DFT results

According to r2SCAN, AlBe₂N₄P (P-4m2) has a magnetic moment of 0.00 μB/atom.
According to r2SCAN, BiCu₂Fe₄LiO₁₂ (Immm) has a magnetic moment of 0.70 μB/atom.
According to PBEsol, Al₂FeRh (P4/mmm) has a magnetic moment of 0.10 μB/atom.
According to r2SCAN+rVV10, Al₂S₄Ti (Fd-3m) has a magnetic moment of 0.00 μB/atom.
According to r2SCAN+rVV10, H₂N₂O₄Si₃ (C2/c) has a magnetic moment of 0.00 μB/atom.
According to r2SCAN, As₂Au₂CaSr (P-3m1) has a magnetic moment of 0.00 μB/atom.
At the r2SCAN+rVV10 level, Ag3GaI4 (P2) shows a magnetic moment of 0.00 μB/atom.
At the r2SCAN level, Al₂N₃Sc (Amm2) shows a magnetic moment of 0.00 μB/atom.
At the r2SCAN level, Ag₃Bi₂Cs₂Rb (R-3m) shows a magnetic moment of 0.00 μB/atom.
At the r2SCAN+rVV10 level, Ni₃PdSb₃ (R-3m) shows a magnetic moment of 0.00 μB/atom.
At the r2SCAN level, BSc₄ (R-3m) (remark: the magnetic order is undecided) shows a magnetic moment of 0.39 μB/atom.
According to r2SCAN+rVV10, AgBi₃ (P2₁/m) has a magnetic moment of 0.00 μB/atom.